DFT results

Q: What does r2SCAN give for the 119Sn Mössbauer resonance in Ti<sub>4</sub>ZnSn (space group C2/m, no. 12)?
A: The Sn Mössbauer shift δ (w.r.t. CaSnO<sub>3</sub> or SnO<sub>2</sub>) is 1.65 mm/s, the Sn quadrupole splitting is 0.35 mm/s, the V<sub>zz</sub>(Sn) is -4.11 ×10²¹ V/m² and the EFG asymmetry parameter η at the Sn site is 0.46.

Q: What does r2SCAN give for YCuAs<sub>2</sub> (space group P4/nmm, no. 129)?
A: The CIELAB lightness L* is 71, the a* coordinate in CIELAB color space is 6, the CIELAB b* is 3 and the metric chroma C*<sub>ab</sub> is 7.

Q: What does r2SCAN+rVV10 give for Ag2MgCl6 (space group P21/c)?
A: The electron m* at 18° relative to [10−1] is 1.8 mₑ, the electron effective mass m<sub>e</sub>* along the b direction is 2.1 mₑ and the electron m* at 20° relative to [101] is 24 mₑ.

Q: What does r2SCAN+U give for Tutton salt Tl<sub>2</sub>Mn(SeO<sub>4</sub>)<sub>2</sub>·6H<sub>2</sub>O?
A: The depth of the opposite-spin VBM below the overall VBM is 1.30 eV and the fully spin-polarised energy range at the bottom of the conduction band is 0.00 eV.

Q: What does r2SCAN+rVV10 shifted to the HSE06 gap give for Cs<sub>2</sub>Pb<sub>2</sub>S<sub>3</sub> (space group P2<sub>1</sub>/c, no. 14)?
A: The long-wavelength limit of the optical refractive index n<sub>∞</sub> is 2.38, the optical dielectric constant is 5.68, the n(589 nm) is 2.68, the birefringence in the long-wavelength limit is 0.209, the optical anisotropy Δn (589 nm) is 0.354 and the photon energy hν at the 1 per micron onset of direct absorption is 2.33 eV.

Q: What does r2SCAN+rVV10 give for chromium phosphorus tetrasulfide (CrPS<sub>4</sub>) (space group P-1, no. 2)?
A: The total magnetic moment per atom is 0.00 μB/atom.

Task: estimate the r2SCAN result for Sr<sub>3</sub>Ni<sub>2</sub>As<sub>3</sub> (space group Cmcm, no. 63).
Answer: CIELAB lightness L* 71, a* coordinate in CIELAB color space -2, CIELAB b* 16 and metric chroma C*<sub>ab</sub> 16

Task: estimate the r2SCAN+U result for Na<sub>2</sub>AgCrCl<sub>6</sub> (space group P2<sub>1</sub>/c, no. 14).
Answer: mean atoms-in-molecules (AIM) charge on Na 0.90 e, mean atoms-in-molecules (AIM) charge on Ag 0.66 e, mean atoms-in-molecules (AIM) charge on Cr 1.66 e and mean atoms-in-molecules (AIM) charge on Cl -0.69 e